Formula	Symmetry	System	Theory	Theoretical minimum direct band gap [eV]
Al₃P₂As	P3m1	on the lattice of Ga3P2As	HSE06@PBE	3.286